CsBH4 (cesium tetrahydroborate) (space group F-43m), (001) surface plane, t_film = 7.2 Å by GW (G0W0@r²SCAN) (remark: doubtful) -> computed min. direct gap 9.021 eV
strontium bismuth oxide (SrBiO3) (space group R-3), (11-20) surface plane, t_film = 12.2 Å by DFT (r2SCAN) -> computed min. direct gap 1.694 eV
rubidium lutetium fluoride (Rb3LuF6) (space group C2/m), (010) surface plane, t_film = 13.1 Å by HISS -> computed min. direct gap 8.215 eV
AgGaO2 (silver gallate) (space group Pna21), (100) surface plane, t_film = 10.9 Å by DFT (PBEsol) -> computed min. direct gap 0.391 eV [experiment: bulk AgGaO2 (β, cristobalite structure, Pna21): band gap 2.18 eV]
cesium mercury tin telluride (Cs2HgSnTe4) (space group I-42m) by SG4 -> computed min. direct gap 1.260 eV
wurtsalt ZnZrN2 (space group P3m1), (11-20) surface, 6.5 Å film by HISS -> computed min. direct gap 3.714 eV
yttrium scandium aluminum nitride (Y3Sc2AlN6) (space group C2/m), (010) surface plane, t_film = 14.7 Å by HISS -> computed min. direct gap 1.813 eV
In3AlN3P (space group P3m1), (11-20) surface plane, t_film = 7.1 Å by hybrid DFT (HSE06) -> computed min. direct gap 1.250 eV
ScTaO4 (space group Pmn21) by hybrid DFT (HSE06) -> computed min. direct gap 5.923 eV
sodium aluminum selenide (NaAlSe2) (space group C2/c) by hybrid DFT (HSE06) -> computed min. direct gap 3.605 eV
magnesium zinc selenide (MgZnSe2) (space group I-42d), (110) surface plane, t_film = 8.2 Å by hybrid DFT (HSE06) -> computed min. direct gap 3.357 eV
alpha-sodium tetrathioantimonate by DFT (PBEsol) -> computed min. direct gap 1.846 eV